Calculated properties

At the HSE06 level, the Ge_Si-Cu_i complex in alpha-quartz SiO2 [P3221] (charge 0, spin 1/2, about C1 symmetry) (remark: this charge is never the stable one) shows a net spin on all the Cu atoms of 0.30 electrons, a net spin on all the Ge atoms of 0.26 electrons, a net spin on all the O atoms of 0.43 electrons and a net spin on all the Si atoms of 0.01 electrons.
At the r2SCAN on HSE06 geometries level, the In_Hf-Cu_i complex in monoclinic HfO2 [P21/c] (charge -1, spin 1/2, about C1 symmetry) (remark: this charge is never the stable one) shows a net spin on all the Cu atoms of 0.27 electrons, a net spin on all the Hf atoms of 0.36 electrons, a net spin on all the In atoms of 0.00 electrons and a net spin on all the O atoms of 0.37 electrons.